Computed values

| Compound | Case | Theory | Remark | Infrared intensity gained (per cell, as that of one line of the same height) [km/mol] |
|---|---|---|---|---|
| (101) surface of α-cristobalite SiO2 with 4.9 Q³ silanols/nm² | gain peak (mostly the antisymmetric N-C stretch of CH3 bonded to N; the lower in wavenumber of 2 such) in the infrared difference spectrum (after less before, reacting groups only, field normal to the surface, 20 cm-1 line width) of the step Hf-O-H* + SiH(NMe2)3 → Hf-O-SiH(NMe2)2* + HNMe2 (earlier: HfCl4 binds at O-H and loses Cl as HCl, then H2O replaces the grafted group's Cl with OH, releasing HCl (three times)), supercell cross-section 1.6 nm² | r2SCAN+rVV10 | not checked against measurements; the product may have lower forms | 14 |
| clean W(110) surface | gain peak (mostly the C-O stretch of CO bonded to Mo; the lower in wavenumber of 2 such) in the infrared difference spectrum (after less before, reacting groups only, field normal to the surface, 20 cm-1 line width) of the step Mo(CO)6 → Mo(CO)5* + CO*, supercell cross-section 1.1 nm² | r2SCAN+rVV10 | not checked against measurements; the product may have lower forms | 44 |
| amorphous Si3N4 slab bearing 4.3 NH2 and 4.3 NH per square nanometer of surface | gain peak (mostly the antisymmetric deformation of CH3 bonded to Si) in the infrared difference spectrum (after less before, reacting groups only, field normal to the surface, 20 cm-1 line width) of the step N-H* + SiMe3(NMe2) → N-SiMe3* + HNMe2, supercell cross-section 1.2 nm² | r2SCAN+rVV10 | not checked against measurements; one small patch, and a learned potential made the glass; the product may have lower forms | 3.5 |
| bare AlN(10-10) | gain peak (mostly the rock of CH3 bonded to N; the 2nd highest in wavenumber of 3 such) in the infrared difference spectrum (after less before, reacting groups only, field normal to the surface, 20 cm-1 line width) of the step Hf(NMe2)4 → Hf(NMe2)3* + NMe2*, supercell cross-section 0.9 nm² | r2SCAN+rVV10 | not checked against measurements; the product may have lower forms | 2.4 |